Simulation summary

We ran r2SCAN on AgHg2AlS4 in I-42m and found that its Ag c-axis RMS displacement at 298 K is 0.189 Å, its square root of the mean-square displacement (MSD) of Ag along an axis normal to c at 298 K is 0.184 Å, its Hg c-axis RMS displacement at 298 K is 0.186 Å, its square root of the mean-square displacement (MSD) of Hg along an axis normal to c at 298 K is 0.181 Å, its Al c-axis RMS displacement at 298 K is 0.105 Å and its square root of the mean-square displacement (MSD) of Al along an axis normal to c at 298 K is 0.111 Å.
When PbTi2O6 in C2/m (at 300 K) is calculated with r2SCAN, the frequency ω at which the normalized cumulative κL reaches 50% is 61 cm⁻¹ and the frequency ω at which the normalized cumulative κL reaches 90% is 346 cm⁻¹.